Computed values

With r2SCAN, we obtain for a Zn atom (bonded to 3 O; to 4 O without the defect; 1.92 Å from the defect) at an O vacancy (charge 0; the missing O was bonded to 2 Ga and 2 Zn; nearest metals Ga at 1.2 Å, Zn at 1.8 Å, Zn at 1.9 Å, Ga at 2.6 Å and Ga at 2.9 Å) in amorphous InGaZnO4 of low density (5.53 g/cm³) (remark: such values missed their lab check; a learned potential made the glass) a ⁶⁷Zn C_Q of -11.8 MHz and a η (EFG) of 0.39. With RPBE//r2SCAN+rVV10, we obtain for the etch step (*Si)GeF3 + F(g) → *Si• + GeF4(g) (F• breaking the last Ge-Si back bond, from the Ge side; once the site has reacted with 2 F2; Ge in place of the reacting Si atom) on Si(100)-(2×1):F with one F on each dimer atom (in-plane supercell area: 1.18 nm2) (remark: not checked against measurements) an overall reaction energy, separated reactants to separated products of -3.72 eV. Calculations on the gas-phase dissociation MoO(OEt) → Mo(OEt) + O with r2SCAN-D4//ωB97X-D3(BJ) (remark: not checked against measurements) yield a BDE at 0 K of 6.79 eV. Calculations on AB-type thermal ALD of Rh on Rh(111) (A = CpRh(CO)2, B = HCOOH) (doses: 10 Pa for 2 s then 100 Pa for 10 s, with 5 s purges) with a mean-field microkinetic model on optB88-vdW//rev-vdW-DF2 (worse than guessing on published processes) (remark: this model missed its lab check; the model has no sink for the precursor's carbon, so any that stays limits growth; no growth of Rh, with solid C favoured; that may be false, as this functional puts deposition too far uphill) yield a net Rh growth per cycle at 200 °C of 0.00 atoms/nm², a net Rh growth per cycle at 300 °C of 0.00 atoms/nm² and a net Rh growth per cycle at 400 °C of 0.020 atoms/nm². Calculations on Si2Cl6 adsorbed on a-SiO2 (4.1 OH/nm²) (in-plane cell area 1.45 nm², pressure of the gas 10 Pa) with transition-state theory on rev-vdW-DF2//r2SCAN+rVV10 (remark: not checked against measurements; one patch of a glass that a learned potential made; the slab has a lower form) yield a log10 of the fractional coverage of physisorbed or chemisorbed intact molecules in equilibrium with the gas at 250 °C, not counting reactions of -7.2. Calculations on gaseous CH2=CMeCOOMe⁻ (doublet, anion of: methyl methacrylate) with ωB97X-D3(BJ) (remark: the ion is at best metastable) yield a Hirshfeld charge of the CH2 group of -0.28 e, a min. Hirshfeld spin pop., single CH3 unit of 0.01, a highest Hirshfeld spin population on one CH3 group of 0.02, a lowest Hirshfeld spin population (N_α − N_β) on one O atom of 0.03, a maximum Hirshfeld spin population on a single O atom of 0.16 and a lowest Hirshfeld spin population on one C atom that bears no H of 0.12. Calculations on the reaction TaCl5 → TaCl4* + Cl* on bare Cu(111) (0.88 nm² cell) with optB88-vdW//r2SCAN+rVV10 (remark: not checked against measurements) yield a reaction energy from the separated reactants to the adsorbed products, with the surface annealed of -1.35 eV. Calculations on CH2CHCHC adsorbed on Si-terminated NbSi2(10-12) with rev-vdW-DF2 (remark: this method missed its lab check) yield an E_form using CH4 gas and H2 gas as references of 3.68 eV. Calculations on cleavage on the (0001) plane of Ti [P63/mmc] (cut between atomic planes 2.32 Å apart) with r2SCAN (remark: in r2SCAN the structure is unstable, or nearly so, even before it's strained; r2SCAN probably overstates the clean faces' magnetism) yield a rigid decohesion energy at an opening of 1.05 Å of 1.832 J m-2, a rigid decohesion energy at an opening of 1.4 Å of 2.587 J m-2, a rigid decohesion energy at an opening of 1.9 Å of 3.282 J m-2, a rigid decohesion energy at an opening of 2.6 Å of 3.807 J m-2, a rigid decohesion energy at an opening of 3.6 Å of 4.060 J m-2 and a decohesion energy for complete rigid separation of 4.100 J m-2. With rev-vdW-DF2, we obtain for *SiHCl → *SiH + *Cl on the Ni/Si-terminated NiSi(111) facet (remark: this method missed its lab check) an E_a from the adsorbed reactant of 0.26 eV. With optB88-vdW//rev-vdW-DF2, we obtain for N2/HfSi(210) (Si termination, lattice parameters b < c < a) (remark: the same calculation in rev-vdW-DF2 missed its lab check) a binding energy to the surface (negative if bound) of -0.75 eV and an E_form using NH3 gas and H2 gas as references of 0.80 eV. With transition-state theory on ωB97M-V//r2SCAN+rVV10, we obtain for the reaction O-H* + SiMe3(NMe2) → O-SiMe3* + HNMe2 (SiMe3(NMe2) = (dimethylamino)trimethylsilane) on Si0.5Ge0.5(100), with OH on each dimer's Si and H on its Ge, on alternate sides of the row (1.22 nm² cell, gas at 10 Pa) (remark: r2SCAN+rVV10 missed its lab check on sticking probabilities; one random arrangement of the alloy) a k_B T² d ln k/dT for the reaction from the adsorbed state at 250 °C of 0.52 eV, a log10 of the surface reaction rate constant relative to the adsorbed state, k in s⁻¹, T = 250 °C of 6.6, a log10 k_r (reverse reaction, k_r in s⁻¹) at 250 °C of 0.7 and a log10 of the fraction of impinging molecules that react at 250 °C of -4.3.